DFT results

crystal, symmetry, theory, result
LaHgHfBi3, "P2_1/m, no. 11", r2SCAN-L, electronic density of states near the Fermi level (within about 0.4 eV) 0.382 states/eV per atom
Ta8Pd, "I4/mmm, no. 139", optB88-vdW, electronic density of states near the Fermi level (within about 0.2 eV) 0.752 states/eV per atom